Computed values

[r2SCAN+D3(BJ)-ATM+SOC] Cs3K3H4F2 in C2, #5 (remark: doubtful: the cell and its end members may not have kept one structure): energy of mixing from K3H2F and Cs3H2F in the Immm structure = 24.36 meV/atom